DFT results

Within r²SCAN, monoclinic Al3Ru (C2/c) is found to have a density of electronic states g(E) within roughly 0.2 eV on either side of the Fermi level of 0.641 states/eV per atom. monoclinic Al2GaZn2 (P2/m) (cell parameters taken from Mg2GaAl2) was studied in HSE06, where its density of electronic states g(E) within roughly 0.2 eV on either side of the Fermi level equals 0.368 states/eV per atom.